[DLPNO-CCSD(T)/CBS//B3LYP-D4 plus ωB97M-V/SMD solvation with no outer waters and a literature proton hydration energy] reaction [AlCl₂(H₂O)₄]⁺(aq) ⇌ [AlCl₂(OH)(H₂O)₃](aq) + H⁺(aq) (remark: the same calculation in ωB97M-V/SMD missed its lab check; the method's mean absolute error on like measurements is 4.4 log units; a structure keeps a stray imaginary mode): pK_a at 25 °C = 3.2
[r2SCAN-D4/SMD//B3LYP-D4 with no outer waters and a literature proton hydration energy] aqueous acid–base equilibrium [HfF₂(OH)₂(H₂O)₂] ⇌ H⁺ + [HfF₂(OH)₃(H₂O)]⁻ (remark: the same calculation in ωB97M-V/SMD missed its lab check; the method's mean absolute error on like measurements is 4.0 log units): pK_a at 25 °C = 8.0
[PBE0-D3(BJ)/SMD//B3LYP-D4 with 12 explicit outer waters] protolytic equilibrium [Co(OH)₂(H₂O)₄] ⇌ H⁺ + [Co(OH)₃(H₂O)₂]⁻ + H₂O in aqueous medium (remark: the same calculation in ωB97M-V/SMD missed its lab check; the method's mean absolute error on like measurements is 2.2 log units): pK_a at 25 °C = 8.6
[ωB97M-V/SMD//B3LYP-D4 with no outer waters and a literature proton hydration energy] [Co(CH₂N₅)(H₂O)₅]⁺ = [Co(CH₂N₅)(OH)(H₂O)₃] + H₂O + H⁺ (aqueous), ligand, in any protonation state: 5-aminotetrazolate (remark: this method missed its lab check; the method's mean absolute error on like measurements is 4.1 log units): pK_a at 25 °C = 9.2, standard free energy of reaction (ΔG°_r, 25 °C) = 52.6 kJ mol⁻¹
[PBE0-D3(BJ)/SMD//B3LYP-D4 with no outer waters and a literature proton hydration energy] aqueous acid–base equilibrium [MoCl(OH)₃(H₂O)₂] ⇌ H⁺ + [MoCl(OH)₄(H₂O)]⁻ (remark: the same calculation in ωB97M-V/SMD missed its lab check; the method's mean absolute error on like measurements is 4.1 log units): pK_a at 25 °C = 8.0
[PBE0-D3(BJ)/SMD//B3LYP-D4 with 12 explicit outer waters] the aqueous equilibrium [Sn(H2PO4)(H2O)4]⁺ ⇌ [Sn(HPO4)(H2O)3] + H2O + H⁺, ligand, in any protonation state: phosphate (remark: the same calculation in ωB97M-V/SMD missed its lab check; the method's mean absolute error on like measurements is 2.2 log units): pK_a at 25 °C = -0.4
[r2SCAN-D4/SMD//B3LYP-D4 with 12 explicit outer waters] aqueous equilibrium [Zn(C6H5O7)(H2O)3]⁻ ⇌ [Zn(C6H5O7)(OH)(H2O)]²⁻ + H2O + H⁺, ligand, in any protonation state: citrate (remark: the same calculation in ωB97M-V/SMD missed its lab check; the method's mean absolute error on like measurements is 2.6 log units): pK_a at 25 °C = 12.1
[ωB97M-V/SMD//B3LYP-D4 with no outer waters and a literature proton hydration energy] the aqueous equilibrium C4H14N3⁺ ⇌ C4H13N3 + H⁺, ligand, in any protonation state: diethylenetriamine (remark: this method missed its lab check; the method's mean absolute error on like measurements is 3.0 log units): pK_a at 25 °C = 9.9, standard free energy of reaction (ΔG°_r, 25 °C) = 56.3 kJ mol⁻¹
[ωB97M-V/SMD//B3LYP-D4 with 12 explicit outer waters] [VO(OH)(H₂O)₄]⁺ = [VO(OH)₂(H₂O)₂] + H₂O + H⁺ (aqueous) (remark: this method missed its lab check; the method's mean absolute error on like measurements is 1.6 log units): pK_a at 25 °C = 4.7, standard free energy of reaction (ΔG°_r, 25 °C) = 27.1 kJ mol⁻¹
[ωB97M-V/SMD//B3LYP-D4 with 12 explicit outer waters plus a DLPNO-CCSD(T) correction found without them] reaction [Zn(C₂HO₄)(H₂O)₄]⁺(aq) ⇌ [Zn(C₂O₄)(H₂O)₄](aq) + H⁺(aq), ligand, in any protonation state: oxalate (remark: the same calculation in ωB97M-V/SMD missed its lab check; the method's mean absolute error on like measurements is 1.9 log units): pK_a at 25 °C = 0.1
[PBE0-D3(BJ)/SMD//B3LYP-D4 with no outer waters and a literature proton hydration energy] acid dissociation equilibrium [In(C₃H₄N₂)(H₂O)₅]³⁺ ⇌ [In(C₃H₄N₂)(OH)(H₂O)₄]²⁺ + H⁺ in water, ligand, in any protonation state: pyrazole (remark: the same calculation in ωB97M-V/SMD missed its lab check; the method's mean absolute error on like measurements is 4.1 log units; a structure keeps a stray imaginary mode): pK_a at 25 °C = 0.0
[LC-ωPBE-D3(BJ)/SMD//B3LYP-D4 with no outer waters and a literature proton hydration energy] formation of [TaO(OH)₅]²⁻(aq) and H⁺(aq) from [TaO(OH)₄(H₂O)]⁻(aq) (remark: the same calculation in ωB97M-V/SMD missed its lab check; the method's mean absolute error on like measurements is 4.1 log units): pK_a at 25 °C = 15.9
[ωB97M-V/SMD//B3LYP-D4 with no outer waters and a literature proton hydration energy] aqueous equilibrium C6H22N4⁴⁺ ⇌ C6H21N4³⁺ + H⁺, ligand, in any protonation state: triethylenetetramine (remark: this method missed its lab check; the method's mean absolute error on like measurements is 3.0 log units): pK_a at 25 °C = -0.9, standard free energy of reaction (ΔG°_r, 25 °C) = -5.2 kJ mol⁻¹
[ωB97M-V/SMD//B3LYP-D4 with 12 explicit outer waters] reaction [Cu(C₃H₄N₂)(H₂O)₃]⁺ ⇌ [Cu(C₃H₄N₂)(OH)] + 2 H₂O + H⁺ in aqueous solution, ligand, in any protonation state: pyrazole (remark: this method missed its lab check; the method's mean absolute error on like measurements is 1.6 log units): pK_a at 25 °C = 10.2, standard free energy of reaction (ΔG°_r, 25 °C) = 58.0 kJ mol⁻¹
[ωB97M-V/SMD//B3LYP-D4 with no outer waters and a literature proton hydration energy] aqueous-phase conversion of [Si(C₂H₄NO₂)(OH)₄]⁻ to [Si(C₂H₄NO₂)(OH)₅]²⁻ that consumes H₂O and liberates H⁺, ligand, in any protonation state: glycinate (remark: this method missed its lab check; the method's mean absolute error on like measurements is 4.1 log units): pK_a at 25 °C = 21.6, standard free energy of reaction (ΔG°_r, 25 °C) = 123.2 kJ mol⁻¹
[LC-ωPBE-D3(BJ)/SMD//B3LYP-D4 with no outer waters and a literature proton hydration energy] protolytic equilibrium [Ge(H₂PO₄)(OH)₃(H₂O)] ⇌ H⁺ + [Ge(HPO₄)(OH)₃]⁻ + H₂O in aqueous medium, ligand, in any protonation state: phosphate (remark: the same calculation in ωB97M-V/SMD missed its lab check; the method's mean absolute error on like measurements is 4.1 log units): pK_a at 25 °C = -0.5